{"formula": "BaSrZrS₄", "sg": "I4mm", "xc": "r2SCAN+rVV10", "in-plane electron effective mass m*ab [m_e]": 0.19}